monoclinic ZrO2, silicon on the zirconium site adjacent to nitrogen on the oxygen site, charge +2, spin 1/2, on the O site with 3 Zr at a mean 2.09 Å, about C1 symmetry, nucleus: Zr with 7 O at 2.04 to 2.33 Å, 4.4 Å from the atom with the most spin / PBEsol on HSE06 geometries (remark: the isotropic part lacks core polarization) / b(⁹¹Zr) (axial hf coupling, A∥ = a + 2b): -0.94 MHz